binary-encounter-Bethe (BEB) theory on Hartree-Fock orbitals with an ωB97M-V threshold predicts that gaseous Zn(NMe2)2 (name: bis(dimethylamido)zinc) (remark: not checked against measurements) has an electron-impact ionization rate coefficient (Maxwellian electrons, kT = 2 eV) of 1e-15 m³/s, an electron-impact ionization rate coefficient (Maxwellian electrons, kT = 3 eV) of 5.7e-15 m³/s, an electron-impact ionization rate coefficient (Maxwellian electrons, kT = 5 eV) of 2.9e-14 m³/s and an electron-impact ionization rate coefficient (Maxwellian electrons, kT = 10 eV) of 1.3e-13 m³/s.

harmonic transition-state theory on r²SCAN+rVV10//rev-vdW-DF2 predicts that the surface reaction Si2H6_ads → SiH3SiH2_ads + H_ads on Mo(110) with 4.5 × 10¹⁴ cm⁻² of preadsorbed N(CH3)2 (lateral cell area: 1.12 nm²) (remark: the same calculation in rev-vdW-DF2 missed its lab check on clean surfaces' barriers; it may split as it lands; the saddle is mainly another motion than the bond's breaking) has a log10 of the forward rate constant in s⁻¹ (200 °C) of 2.2, a log10 of the forward rate constant in s⁻¹ (300 °C) of 3.7 and a log10 of the forward rate constant in s⁻¹ (400 °C) of 4.7.

harmonic transition-state theory on optB88-vdW//rev-vdW-DF2 gives the surface reaction CCHCCHCO_ads → CHCCHC_ads + CO_ads over Co(0001) (remark: the same calculation in rev-vdW-DF2 missed its lab check on barriers) a log10 of the forward rate constant in s⁻¹ (200 °C) of 7.6, a log10 of the forward rate constant in s⁻¹ (300 °C) of 8.7, a log10 of the forward rate constant in s⁻¹ (400 °C) of 9.4 and a log10 of the backward rate constant in s⁻¹ (300 °C, per site at unit coverages) of 1.8.

harmonic transition-state theory on RPBE//rev-vdW-DF2 gives dissociation of adsorbed CH2NH2 into CH2NH* and H* on Si-terminated NbSi2(10-12) a log10 of the forward rate constant in s⁻¹ (200 °C) of 0.8, a log10 of the forward rate constant in s⁻¹ (300 °C) of 2.9, a log10 of the forward rate constant in s⁻¹ (400 °C) of 4.5 and a log10 of the backward rate constant in s⁻¹ (300 °C, per site at unit coverages) of 2.0.

PBEsol gives perovskite SrTiO3 with 1 Ba for Sr in 4 formula units ((110) film at +2% biaxial strain, space group Pm, pseudocubic axes a ≤ b) (remark: not checked against measurements; for one orientation of the dopants; the cell is polar, so this may be a frozen ferroelectric's response; omits the quantum motion that keeps real SrTiO3 non-polar; includes local shifts around the defects) an ionic polarization from formal charges of 25.7 μC/cm².

RPBE on r²SCAN+rVV10 geometries gives one manganese atom on a free-standing, defect-free graphene sheet (remark: not checked against measurements; assumes that the spin changes freely) a barrier to pass through the sheet from where it lands of 7.13 eV.

RPBE predicts that the H–vacancy complex in nickel (Ni) (Fm-3m, no. 225) (FM order, vacancy fraction at its equilibrium value, P_H2 = 1 bar, formation of compound phases not considered) (remark: not checked against measurements) has a log10 of the solubility in H atoms per host atom (100 °C) of -20.2, a log10 of the solubility in H atoms per host atom (400 °C) of -12.3 and a log10 of the solubility in H atoms per host atom (800 °C) of -8.5.

r2SCAN predicts that Mg-substituted ZnO in the layered hexagonal phase, kept flat, with Mg at 16.7% cation-site occupancy (on a wurtzite-phase (0001) template at +1% epitaxial strain, single quasirandom Zn40Mg8O48 supercell) (remark: not checked against measurements) has a lattice constant a of 3.273 Å and a lattice constant c of 4.727 Å.